Simulation summary

O vacancy with extra NH, near the a-HfO2/a-In2O3 interface, at a depth of 2.0 Å in amorphous HfO2 from interface 1 / hybrid DFT (HSE06) (remark: one site in one model; the passivant doesn't stay bonded at the defect; this method missed its lab check) / isotropic N-14 hyperfine coupling constant of the atom with the largest spin density, charge state +1 23.1 MHz
Si(111), with one CH3 on each top Si atom, etch step (*Si)3Si(CH3) + HF(g) → (*Si)3SiF + CH4(g) (HF replacing CH3), 1.15 nm² cell / HSE06-D3(BJ)//r2SCAN+rVV10 with a ωB97M-V cluster correction (remark: r2SCAN+rVV10 missed its lab check on barriers) / intrinsic activation barrier (referenced to the adsorbed reactants) 2.12 eV / TS energy relative to isolated reactants 2.00 eV / energy barrier for the back reaction from the adsorbed product complex 3.48 eV
amorphous Ga2O3, Ga atom (bonded to 5 O; 3.10 Å from the defect) at interstitial H (charge +1; as a hydroxyl; nearest metals Ga at 2.4 Å, Ga at 2.6 Å, Ga at 2.6 Å, Ga at 3.1 Å and Ga at 3.4 Å) / DFT (r2SCAN) (remark: not checked against measurements; a learned potential made the glass; includes a lasting rearrangement of the glass; without the cell's charged background, about 0.2 eV higher per unit of positive charge; with the core hole its sign may differ) / Ga 1s binding energy shift in the initial-state approximation, relative to the Ga mean in the pristine film -0.07 eV / change in the atom's initial-state Ga 1s binding energy on introducing the defect 0.09 eV
4H-SiC (space group P63mc), Sc on Si's site, on the 2a site with 4 C neighbours at a mean 1.88 Å, with the pure elements as reservoirs / rev-vdW-DF2 with HSE06 band edges (remark: not checked against measurements) / formation energy with the Fermi level at midgap 1.91 eV / defect charge state q (EF at midgap) -1 e
a-InGaZnO (In:Ga:Zn = 1:2:1) with one O atom replaced by N, 3-fold O site, pre-defect distances 1.82/1.87 Å to Ga and 2.08 Å to In / HSE06 (relaxed in HSE06) (remark: a learned potential made the glass; not checked against measurements, and a related check on crystals missed; one site in one model) / (+1/0) defect level below the bottom of the conduction band 1.62 eV / (0/-1) defect level below the bottom of the conduction band 0.67 eV / (+1/-1) defect level above the top of the valence band 1.65 eV / (+1/0) defect level above the top of the valence band 1.18 eV / (0/-1) defect level above the top of the valence band 2.12 eV
gaseous Mn(CO)2, name: dicarbonylmanganese / B2GP-PLYP-D3(BJ)//ωB97X-D3(BJ) (remark: not checked against measurements; spin-contaminated; a ground state's spin is unsure) / adiabatic EA 0.27 eV
bare TiN(100), reaction HfCl4 → HfCl3* + Cl* at a full inhibitor layer of trimethoxy(propyl)silane (bound by Si(nPr)(OMe)3 → SiC5H13O2* + CH3O*; 1.7 per nm²), 1.78 nm² cell, gas at 10 Pa / transition-state theory on optB88-vdW//r2SCAN+rVV10 (remark: not checked against measurements; from a constrained structure, not a true saddle; with estimated vibrations) / log10 of the reverse rate constant in s⁻¹ at 250 °C 3.7 / log10 of the reactive sticking probability at 250 °C 0.0
Pt (space group Fm-3m) / DFT (PBEsol) (remark: not checked against measurements) / bulk ballistic conductance per unit area along [011] at 300 K 2.14 ×10¹⁵ S/m²
layered hexagonal phase of AlN containing magnesium at 16.7% and tantalum at 8.33% of the cation sites, constrained to stay flat, Al36Mg8Ta4N48 SQS supercell, one configuration, coherent with wurtzite (0001) at -2% biaxial strain / HSE06 on r2SCAN+rVV10 geometries (remark: not checked against measurements) / relative energy with respect to the wurtzite film 474.5 meV per formula unit
Mo (space group #229), Ru substituting for Mo at the unstable stacking fault for 1/2[11-1] slip on (112) / DFT (r2SCAN) (remark: not checked against measurements) / ΔE_seg (site adjacent to the fault plane, nearest position, negative = segregation favored) -0.683 eV
gaseous SiH3(SMe)⁺, doublet, cation of: (methanethiolato)silane / ωB97X-D3(BJ) / energy of zero-point vibrations 1.719 eV
a-Si3N4 with an areal density of 4.3 per nm² for NH2 and 4.3 per nm² for NH, reaction N-H* + HfCl4 → N-HfCl3* + HCl at a full inhibitor layer of CF3COOH (bound by CF3COOH + NH2* → C2O2F3* + NH3; 3.4 per nm²), A = 1.16 nm² per cell / r2SCAN+rVV10 (remark: not checked against measurements; from a constrained structure, not a true saddle; its edge-sharing tetrahedra may be unusually reactive; one patch of a glass that a learned potential made; the slab has a lower form) / ETS relative to the separated reactants 0.28 eV / ΔE‡ (from the adsorbed state) 1.37 eV / change in transition-state energy on inhibition, inhibited minus uninhibited, most favourable site on each surface 1.57 eV
the gas-phase reaction Rh(acac)(C2H4)2 → Rh(C2H4)2 + acac, acac: acetylacetonato / r2SCAN-D4//PBE0-D3(BJ) (remark: not checked against measurements) / BDE at 298 K 374.9 kJ mol⁻¹
P42/nmc tetragonal HfO2 containing 6.25% silicon on the metal sites, polar-phase (001) in-plane lattice, ε∥ = 0%, this phase in its lowest-energy epitaxial orientation, single quasirandom Hf30Si2O64 supercell / DFT (PBEsol) (remark: not checked against measurements; the tetragonal cell is distorted, and is tetragonal only on average) / shortest edge length of the pseudo-cubic unit cell 4.988 angstrom / intermediate-length cell edge in the pseudocubic setting 5.036 angstrom / max(apc, bpc, cpc) 5.265 angstrom
gaseous IrOF3⁻, quartet, anion of: trifluorooxoiridium / ωB97X-D3(BJ) (remark: a ground state's spin is unsure) / energy of zero-point vibrations 0.236 eV / lowest vibrational frequency in the harmonic approximation 129 cm⁻¹ / largest harmonic wavenumber 912 cm⁻¹
sapphire (Al2O3), nearest-neighbor O_i–La_Al pair, charge +1, C1 symmetry, local vibrational mode: the only one, mainly a stretch of O-O / RPBE at r2SCAN's lattice (remark: its lab check passed, but had no case like this) / vibrational frequency in the harmonic approximation 1081 cm⁻¹
HfN (hafnium nitride) (space group #225), Al_i / optB86b-vdW on r2SCAN geometries (remark: not checked against measurements; it pushes an atom of N off its site) / solution energy of Al relative to bulk Al 9.08 eV
gas-phase reaction SiMe3Cl + NH3 → SiMe2Cl(NH2) + CH4 / transition-state theory on PBE0-D3(BJ) (remark: not checked against measurements; the barrier from the reactants' complex may be much higher) / log10 of the pseudo-first-order rate constant in s⁻¹ at 100 Pa of co-reactant and 200 °C -21.2 / log10 of the pseudo-first-order rate constant in s⁻¹ at 100 Pa of co-reactant and 300 °C -17.0 / log10 of the pseudo-first-order rate constant in s⁻¹ at 100 Pa of co-reactant and 400 °C -14.1
amorphous InGaZnO4 cooled from the melt at 270 K/ps, O atom (bonded to 1 In and 2 Ga; 3.12 Å from the defect) at interstitial H (charge -1; as H on metal; nearest metals Ga at 1.5 Å, Zn at 2.5 Å, In at 2.6 Å, Zn at 2.9 Å and In at 3.3 Å) / DFT (r2SCAN) (remark: not checked against measurements; a learned potential made the glass; usually not the lowest form at this charge; without the cell's charged background, about 0.2 eV higher per unit of positive charge; with the core hole its sign may differ) / O 1s binding energy shift in the initial-state approximation, relative to the O mean in the pristine film 0.13 eV / change in the atom's initial-state O 1s binding energy on introducing the defect 0.21 eV
the reaction Mo(cyclo[CCHCHCHCH])(Cp)* → Mo(Cp)* + cyclo[CCHCHCHCH]* on Si-terminated Mo3Si(110) / r2SCAN+rVV10//rev-vdW-DF2 (remark: this method puts whole depositions too far uphill) / reaction energy with each species adsorbed separately -0.18 eV
amorphous WO3 with 4.1 OH/nm² (model of the native oxide on W), acetylacetone (enol) adsorbed, cell footprint 1.46 nm², gas pressure set to 10 Pa / transition-state theory on rev-vdW-DF2//r2SCAN+rVV10 (remark: not checked against measurements; one patch of a glass that a learned potential made) / log10 θeq of the intact molecule at 250 °C, neglecting reactions -6.9
a-SiO2 (4.1 OH/nm²), band of the rock of CH3 bonded to N (mixed with the antisymmetric N-C stretch of CH3 bonded to N; the 4th highest in wavenumber of 4 such; one mode per cell) at the reacting site before the step O-H* + O-SiMe2(NMe2)* → (O)2SiMe2* + HNMe2 (earlier: SiMe2(NMe2)2 binds at O-H and loses NMe2 as HNMe2), in-plane cell area of 1.5 nm² / r2SCAN+rVV10 (remark: not checked against measurements; one small patch, and a learned potential made the glass) / infrared intensity per cell for polarization perpendicular to the surface 2.2 km/mol
gas-phase formation of GaHF2 and SiH3SiH2F from GaF3 and Si2H6 via ligand exchange / transition-state theory with Eckart tunneling on PW6B95-D3(BJ)//ωB97X-D3(BJ) (remark: not checked against measurements; overstated, as the saddle lies below the reactants) / log10 of the high-pressure-limit rate constant (cm³ molecule⁻¹ s⁻¹) at 100 °C -14.3 / log10 of the high-pressure-limit rate constant (cm³ molecule⁻¹ s⁻¹) at 200 °C -14.2 / log10 of the high-pressure-limit rate constant (cm³ molecule⁻¹ s⁻¹) at 300 °C -14.1 / log10 of the high-pressure-limit rate constant (cm³ molecule⁻¹ s⁻¹) at 400 °C -14.1
shorted FeCAP made of (001)-oriented Pca21 Hf0.5Zr0.5O2 and (0001)-oriented, tungsten-terminated WN electrodes, 8 cation planes in the ordered alloy film, lattice mismatch taken up by straining the NiAs-type WN, sharp-interface monodomain model, polarization relative to the cubic fluorite parent / RPBE on r2SCAN+rVV10 geometries (remark: not checked against measurements; the electrode is strained by up to 7.2%) / internal electric field along the film normal (positive along the polarization) -0.3 MV/cm
clean W(110) surface, reaction MeSH → SMe* + H* (by S-H scission; MeSH = methanethiol), cell footprint 1.13 nm², gas pressure set to 10 Pa / transition-state theory on optB88-vdW//r2SCAN+rVV10 (remark: r2SCAN+rVV10 missed its lab check on sticking probabilities; an upper limit; no saddle was found) / log10 of the reactive sticking probability at 250 °C 0.0
disordered RuO2 adlayer on Ru(0001) with surface OH coverage of 3.8 per nm² (model of native RuOx on Ru), full inhibitor layer of aniline (bound by aniline + OH* → C6H6N* + H2O), surface cell area 1.57 nm², 3.8 molecules nm⁻² / r2SCAN+rVV10 (remark: one patch of a glass that a learned potential made; sensitive to the site) / average N-Ru distance in the surface bonds 2.09 angstrom / mean charge of a molecule's largest adsorbed fragment from Bader analysis -0.21 e / change in the cell's dipole moment from the uninhibited surface (positive if its positive end points outward) 1.30 e Å
bulk HfF4 (space group C2/c), etch reaction HfF4(s) + 2 CH3OH(g) → HfF2(OCH3)2(g) + 2 HF(g) / RPBE//r2SCAN+rVV10 (remark: only r2SCAN+rVV10 has a lab check's verdict) / ΔE_overall per atom removed 1.40 eV
tetragonal rutile SnO2, V_Sn, charge -2, spin 1, about Ci symmetry, nucleus: Sn with 6 O at 2.06 to 2.08 Å, 3.57 Å from the atom with the most spin, mean of 2 alike / PBEsol on HSE06 geometries (remark: this charge is never the stable one; the isotropic part lacks core polarization) / a_iso(¹¹⁹Sn) 19.5 MHz / ¹¹⁹Sn dipolar hyperfine coupling T (A∥ = a_iso + 2T) -0.42 MHz
gas-phase reaction Mg(EtCp)2 + H2O → Mg(EtCp)(OH) + EtCpH / CCSD(T)//PBE0-D3(BJ) (remark: not checked against measurements) / heat of reaction at 298 K (ΔH, negative if exothermic) 34.8 kJ mol⁻¹
an isolated pair of neutral Cl and Sr atoms, lowest electronic state found, spin-unrestricted / scalar-relativistic r2SCAN / ⟨S**2⟩ at r = 0.2 Å 0.75 / ⟨S**2⟩ at r = 0.25 Å 0.75 / ⟨S**2⟩ at r = 0.3 Å 0.75 / ⟨S**2⟩ at r = 0.35 Å 0.75 / ⟨S**2⟩ at r = 0.4 Å 0.75 / ⟨S**2⟩ at r = 0.45 Å 0.75
amorphous TiO2 surface with an OH density of 4.1 nm⁻², HfCl4 adsorbed on a full inhibitor layer of acetylacetone (enol) (bound by Hacac + OH* → C5H7O2* + H2O; 2.0 per nm²), less one molecule per cell,, A = 1.46 nm² per cell / rev-vdW-DF2//r2SCAN+rVV10 (remark: not checked against measurements; a better pose may have been missed; one patch of a glass that a learned potential made) / molecular adsorption energy, E(surface + molecule) − E(surface) − E(molecule) -1.35 eV
N dopant on the O site at the 180° (010) domain wall in orthorhombic Pca2_1 Hf0.5Zr0.5O2, with the tetragonal pattern reversed and the polar layers in register, which is locally Pbca, cations ordered in planes that alternate along c, at +1% biaxial strain across the polar axis, charge -1, defect at (0.25, 0.25, 0.25) of the non-polar parent's cell, 4-fold O site, one defect per 53 Å² of wall, wall moving with oxygen crossing the cation plane / r2SCAN on r2SCAN+rVV10 geometries (remark: not checked against measurements; uncorrected for its images' field, which can attract the wall) / activation energy for the domain wall to step through the defect (easier direction) 0.825 eV / barrier to the wall stepping through the defect in the less favorable direction 0.848 eV / overall energy barrier for the domain wall to pass the defect, easier direction 0.894 eV / overall activation energy for the domain wall to cross the defect, harder direction 0.924 eV